compound	symmetry	case	theory	result
monoclinic NiCu5(001) surface	P2/m, #10	film thickness 12.5 Å	DFT (PBEsol)	DOS within ~0.2 eV of EF 0.500 states/eV per atom
Bh CoPt	P-6m2	(11-20) surface, 5.4 Å film	DFT (PBE)	DOS within ~0.2 eV of EF 1.393 states/eV per atom; DOS spin polarization near EF -75.62 %; maximum atom-resolved spin moment 2.065 μB